DFT results

Ge(100)-(2×1), with one F on each dimer atom, etch step (*Ge)2(*GeF)GeF + Cl2(g) → (*Ge)2GeClF + *GeClF (Cl2 breaking the Ge-Ge dimer bond), 1.28 nm² cell; r2SCAN+rVV10 (remark: a state is metallic, and so sensitive to the k-mesh; its k-points omit Γ, so the gap may be too wide); theoretical electronic gap of the thin slab model at the TS geometry, counting surface states: 0.00 eV
hydroxylated α-Al2O3(0001) slab carrying 15.3 bridging OH groups per square nanometre, reaction O-H* + Ge(OEt)4 → O-Ge(OEt)3* + EtOH (first ligand exchange), 1.37 nm² cell; r2SCAN+rVV10; theoretical gap between the highest occupied and lowest unoccupied levels of the unreacted thin slab (surface states included): 4.97 eV; theoretical energy gap of the reacted thin slab including surface states once any gaseous product has left: 4.78 eV
β-Si3N4(0001) surface with 6.0 F atoms and 6.0 NH groups per nm², etch step (*N)2SiF2 + CF4(g) → (*N)SiF3 + *N(CF3) (CF4 breaking the Si-N back bond; once the site has reacted with 1 HF; the site also has a dative bond to *NH2), 1.50 nm² cell; HSE06-D3(BJ)//r2SCAN+rVV10 (remark: one edge is a state of the slab's back); theoretical gap between the highest occupied and lowest unoccupied levels of the thin slab before reaction, including surface states: 5.00 eV; vacuum-aligned HOMO level of the starting slab: -7.13 eV; LUMO level of the slab before the etch step (E_vac = 0): -2.13 eV; theoretical electronic gap of the thin slab model at the TS geometry, counting surface states: 1.55 eV; theoretical energy gap Eg of the thin slab with its surface states after reaction, before product desorption: 4.96 eV
α-quartz SiO2(10-10) with a vicinal silanol density of 7.6 nm⁻², etch step (*O)SiF3 + HF(g) → *OH + SiF4(g) (HF breaking the last Si-O back bond; once the site has reacted with 2 HF), 1.31 nm² cell; HSE06-D3(BJ)//r2SCAN+rVV10; theoretical gap between the highest occupied and lowest unoccupied levels of the thin slab before reaction, including surface states: 7.29 eV; vacuum-aligned HOMO level of the starting slab: -9.28 eV; LUMO level of the slab before the etch step (E_vac = 0): -2.00 eV; theoretical thin-slab E_gap incl. surface states after reaction and desorption of any volatile product: 7.48 eV; vacuum-aligned highest occupied level of the product slab, free of gaseous products: -9.43 eV; lowest unoccupied eigenvalue of the reacted slab, referenced to the vacuum level, with no gas-phase products present: -1.95 eV
hydrogen-passivated Si(100)-2×1 surface with one hydrogen atom on each dimer atom, etch step (*Si)2(*SiH)SiH + H2O2(g) → (*Si)(*SiH)SiH(OH) + *Si(OH) (H2O2 breaking the Si-Si back bond; doped with As; As in place of a subsurface Si, two bonds from the site), 1.18 nm² cell; HSE06-D3(BJ)//r2SCAN+rVV10 (remark: for very heavy doping, and the dopant's effect is uncertain by about 0.1 eV; its electronic state is in doubt; its k-points omit Γ, so the gap may be too wide; other bonds change too); theoretical thin-slab E_gap incl. surface states after reaction and desorption of any volatile product: 0.22 eV; vacuum-aligned highest occupied level of the product slab, free of gaseous products: -3.22 eV; lowest unoccupied eigenvalue of the reacted slab, referenced to the vacuum level, with no gas-phase products present: -3.00 eV
(OH + H)/Si0.5Ge0.5(100) (one Si–OH and one Ge–H per dimer, alternate sides of the row), etch step (*Ge)(*GeH)(*Si)Si(OH) + HBr(g) → (*Ge)(*Si)SiBr(OH) + *GeH2 (HBr breaking the Si-Ge dimer bond), at the Si that starts bonded to O at 1.66, Si at 2.36, Ge at 2.40 and Ge at 2.46 Å, whose 2.46 Å bond breaks, 1.22 nm² cell; r2SCAN+rVV10 (remark: its k-points omit Γ, so the gap may be too wide; one random arrangement of the alloy); theoretical gap between the highest occupied and lowest unoccupied levels of the thin slab before reaction, including surface states: 1.49 eV; theoretical thin-slab E_gap incl. surface states after reaction and desorption of any volatile product: 1.56 eV
hydrogen-covered AlN(000-1), reaction AlCH3(g) + H* → AlH(CH3)* (insertion in a surface bond) at a surface N atom, H on three top atoms in four, 1.00 nm² cell; r2SCAN+rVV10 (remark: its k-points omit Γ, so the gap may be too wide); theoretical gap between the highest occupied and lowest unoccupied levels of the unreacted thin slab (surface states included): 3.58 eV; theoretical E_gap (thin slab, incl. surface states, TS): 2.16 eV; theoretical band gap Eg of the thin slab with its surface states in the product-adsorbed configuration: 3.99 eV
4H-SiC(0001), with one OH on each top Si atom, reaction O-H* + TiCl4 → O-TiCl3* + HCl (first ligand exchange), 0.98 nm² cell; r2SCAN+rVV10 (remark: on the hexagonally stacked one of this polytype's two terraces); theoretical gap between the highest occupied and lowest unoccupied levels of the unreacted thin slab (surface states included): 2.78 eV; theoretical E_gap (thin slab, incl. surface states, TS): 2.04 eV; theoretical energy gap of the reacted thin slab including surface states once any gaseous product has left: 2.29 eV